[DFT-PBE] Ge2NiPt [Pmc21], (010)-oriented surface, 6.0 Å film (remark: doubtful: it includes the strain energy of another functional's geometry): surface energy γ = 1.55 J/m²